r2SCAN meta-GGA run on Hf3Co4As4 (Pm) finished: electronic density of states at the Fermi level N(E_F) = 0.35 per eV per atom
r2SCAN+SOC run on NbV2Al (No. 123) finished: m_orb(V) for M ∥ c = -0.026 Bohr magnetons, m_L(V) with spins along the a direction = -0.027 Bohr magnetons